Computed values

A V_Zn (q = 0) center (next to 3 S and 1 Te) in orthorhombic Zn3S2Te in Imm2, No. 44 (30-atom cell) was studied in DD-r2SCANH (remark: doubtful), where its cell spin magnetic moment equals 0.000 μB. Within PBEsol+SOC, Nb substituting for Ag in delafossite AgInO2 in R-3m (1 in 7) (remark: doubtful: the moment doesn't fit the electron count, so bands are partly filled on this k-mesh) is found to have a cell spin magnetic moment of 2.646 μB, a largest local spin magnetic moment μ_spin of 1.419 μB and a maximum absolute local orbital moment of 0.016 μB. Within WC, Bi substituting for Ge (4-fold site) in titanite-type CaGe2O5 in C2/c (1 in 8) (remark: doubtful: the moment doesn't fit the electron count, so bands are partly filled on this k-mesh) is found to have a cell spin magnetic moment of 0.823 μB and a largest local spin magnetic moment μ_spin of 0.168 μB. A Sb_Sn center in monoclinic Ca2SnGeTe4 in P2/m, No. 10 (1 in 4) was studied in MS0 (remark: doubtful), where its cell spin magnetic moment equals 0.000 μB and its largest local spin magnetic moment μ_spin equals 0.000 μB. Cd substituting for Tl in LuTlS2 in R-3m (1 in 7) was studied in LDA (remark: doubtful), where its cell spin magnetic moment equals 0.406 μB and its largest local spin magnetic moment μ_spin equals 0.116 μB. Within PBEsol, a Cd_Ga center in perovskite YGaO3 in Pnma, No. 62 (1 in 8) is found to have a cell spin magnetic moment of 1 μB and a largest local spin magnetic moment μ_spin of 0.174 μB. A Ge_Al center in cubic AlVO4 in F-43m, No. 216 (1 in 8) was studied in PBEsol+U, where its cell spin magnetic moment equals 1 μB and its largest local spin magnetic moment μ_spin equals 0.253 μB. A Ge_As center in rhombohedral Fr3Cu3As2 in R-3m, No. 166 (1 in 8) was studied in PBEsol (remark: doubtful: the moment doesn't fit the electron count, so bands are partly filled on this k-mesh), where its cell spin magnetic moment equals 0.750 μB and its largest local spin magnetic moment μ_spin equals 0.099 μB. A Zr_Ca center in tetragonal CaWO4 in I41/a, No. 88 (12.5% Zr) was studied in r2SCAN, where its cell spin magnetic moment equals 2 μB. Within r2SCAN+rVV10, a Sb_Te center (next to 3 Ge and 2 La) in monoclinic LaAgGeTe3 in P21/m, No. 11 (1 in 12) (remark: doubtful: the moment doesn't fit the electron count, so bands are partly filled on this k-mesh) is found to have a cell spin magnetic moment of 0.853 μB and a largest local spin magnetic moment μ_spin of 0.195 μB. Within WC, a P_O center in 2H delafossite CuAlO2 (1 in 16) is found to have a cell spin magnetic moment of 1 μB and a largest local spin magnetic moment μ_spin of 0.419 μB. A V_Ca (q = 0) center in rhombohedral Ca3Y3AgS8 in R-3m, No. 166 (30-atom cell) was studied in r2SCAN, where its cell spin magnetic moment equals 2 μB and its largest local spin magnetic moment μ_spin equals 0.247 μB. Within mTASK, a P_O center (site 4 of 10) in orthorhombic BaTa6O16 in Amm2, No. 38 (1 in 32) is found to have a cell spin magnetic moment of 0.995 μB and a largest local spin magnetic moment μ_spin of 0.420 μB. Within r2SCAN, a Fe_Co center in trigonal BaCo2F6 in P-31m, No. 162 (1 in 6) is found to have a cell spin magnetic moment of 19 μB and a largest local spin magnetic moment μ_spin of 3.593 μB. Within MS0, a Re_Zn center in stannite-type Cu2ZnGeS4 (1 in 5) (remark: doubtful) is found to have a cell spin magnetic moment of 0.986 μB. Cs substituting for Ba in Ba2CaF6 in Immm (1 in 8) was studied in PBEsol, where its cell spin magnetic moment equals 1 μB and its largest local spin magnetic moment μ_spin equals 0.112 μB. A V_Al (q = 0) center (site 1 of 2) in orthorhombic GaAl3Sb4 in Pmm2, No. 25 (32-atom cell) was studied in r2SCAN (remark: doubtful: the moment doesn't fit the electron count, so bands are partly filled on this k-mesh), where its cell spin magnetic moment equals 1.889 μB and its largest local spin magnetic moment μ_spin equals 0.201 μB. Within r2SCAN, Sb substituting for Mo (site 2 of 2) in beta-MgMoO4 in C2/m (1 in 4) is found to have a cell spin magnetic moment of 1 μB and a largest local spin magnetic moment μ_spin of 0.329 μB. Se substituting for Cl (14-fold site) in YH6Cu3O6Cl3 in P-3m1 (1 in 6) was studied in optPBE-vdW (remark: not the ground state), where its cell spin magnetic moment equals 5 μB and its largest local spin magnetic moment μ_spin equals 0.599 μB. A Mn_Al center in B2 RuAl (1 in 16) was studied in PBEsol (remark: doubtful), where its cell spin magnetic moment equals 2.271 μB. A Cs_Ba center (8-fold site) in tetragonal Ba3SiO5 in I4/mcm, No. 140 (1 in 12) was studied in LDA (remark: doubtful: the moment doesn't fit the electron count, so bands are partly filled on this k-mesh), where its cell spin magnetic moment equals 0.725 μB and its largest local spin magnetic moment μ_spin equals 0.251 μB. A Bi_Sn center in monoclinic SnTi3O7 in P21/m, No. 11 (1 in 4) was studied in HSE06 (remark: doubtful), where its cell spin magnetic moment equals 0.500 μB and its largest local spin magnetic moment μ_spin equals 0.103 μB. Sn substituting for As in Sr3As2 in C2/m (1 in 14) was studied in PBEsol (remark: doubtful: the cell isn't fully relaxed), where its cell spin magnetic moment equals 0.749 μB and its largest local spin magnetic moment μ_spin equals 0.097 μB. A Ba_Cs center in tetragonal Cs2AgF5 in P4/mmm, No. 123 (12.5% Ba) was studied in r2SCAN+rVV10 (remark: doubtful: the cells may be in different spin or electronic states, so their differences needn't come from the stated change), where its cell spin magnetic moment equals 5 μB and its largest local spin magnetic moment μ_spin equals 0.638 μB. A neutral Tl vacancy (6-fold site) in CaTl2HgF6 in P1 (30-atom cell) was studied in LDA, where its cell spin magnetic moment equals 1 μB and its largest local spin magnetic moment μ_spin equals 0.403 μB. Within r2SCAN+rVV10, a Mn_Fe center in rhombohedral Ca2LaFeO6 in R-3, No. 148 (1 in 4) (remark: not the ground state; doubtful: the moment doesn't fit the electron count, so bands are partly filled on this k-mesh) is found to have a cell spin magnetic moment of 11.61 μB and a largest local spin magnetic moment μ_spin of 2.552 μB. A B_Ge center in hexagonal Bi2Ge3O9 in P63/m, No. 176 (1 in 6) was studied in r2SCAN+rVV10, where its cell spin magnetic moment equals 1 μB and its largest local spin magnetic moment μ_spin equals 0.364 μB. A F_i (q = 0) center in triclinic H2CuSeO5 in P-1, No. 2 (36-atom cell) was studied in r2SCAN, where its cell spin magnetic moment equals 5 μB and its largest local spin magnetic moment μ_spin equals 0.943 μB. A Ba_K center in monoclinic KGaH in C2/m, No. 12 (1 in 24) was studied in B1WC, where its cell spin magnetic moment equals 1 μB and its largest local spin magnetic moment μ_spin equals 0.023 μB. Within r2SCAN, N substituting for C in CsCuC2 in P42/mmc (1 in 16) (remark: doubtful) is found to have a cell spin magnetic moment of 0.247 μB and a largest local spin magnetic moment μ_spin of 0.013 μB. A V_Ti (q = 0) center (site 2 of 3) in monoclinic Rb2Ti6O13 in C2/m, No. 12 (42-atom cell) was studied in r2SCAN, where its cell spin magnetic moment equals 4 μB and its largest local spin magnetic moment μ_spin equals 1.373 μB. Within AK13, V substituting for W in Mg3WN4 in Pmn21 (1 in 4) is found to have a cell spin magnetic moment of 1 μB and a largest local spin magnetic moment μ_spin of 0.258 μB.